AlGa3Se4TeS in Pm by HSE06 → Ga4Se4TeS–Al4Se4TeS mixing energy (Pmm2 endmembers as reference) 0.926 meV atom⁻¹